With PBE0@PBE, we obtain for Li2BeSiO4 in C2221 (-0.5% biaxial strain in the (001) plane) a calculated smallest direct gap of 8.396 eV. Calculations on ordered In₀.₂Sc₀.₆Al₀.₂N in #8 with r²SCAN yield a calculated smallest direct gap of 1.956 eV. With GFN1-xTB (tight binding), we obtain for ordered W₀.₂₅Mo₀.₇₅Se₂ in #187 (remark: doubtful: it relaxed to a cell whose proportions differ from the given one's by over 8%) a calculated smallest direct gap of 1.149 eV. Calculations on cinnabar-type HgSe in P3221 (+0.5% biaxial strain in the (0001) plane) with PBE+D3(BJ) yield a calculated smallest direct gap of 0.681 eV. Experiment gives unstrained HgSe (F-43m) a band gap of 0.0 eV (zero-gap material).